Calculated properties

Calculations on an O-on-N substitution next to a Zr-on-Al substitution in wurtzite aluminium nitride (charge 0, spin 1, about Cs symmetry, nucleus: Al with 4 N at 1.87 to 1.91 Å, 2.9 Å from the atom with the most spin, mean of 2 alike) with HSE06 (remark: the ground state is unsure; the isotropic part lacks core polarization) yield a principal ²⁷Al hyperfine coupling of smallest magnitude of 5.59 MHz, a principal ²⁷Al hyperfine coupling of second-largest magnitude of 5.67 MHz and a largest-magnitude principal value of the ²⁷Al hyperfine tensor of 7.67 MHz.

With HSE06, we obtain for a N-on-O substitution next to a Zn-on-Al substitution in α-aluminum(III) oxide (charge 0, spin 1, about C1 symmetry, nucleus: Al with 5 O at 1.84 to 1.96 Å and 1 N at 1.94 Å, 1.94 Å from the atom with the most spin) (remark: the isotropic part lacks core polarization) a principal ²⁷Al hyperfine coupling of smallest magnitude of -8.78 MHz, a principal ²⁷Al hyperfine coupling of second-largest magnitude of -15.8 MHz and a largest-magnitude principal value of the ²⁷Al hyperfine tensor of -15.9 MHz.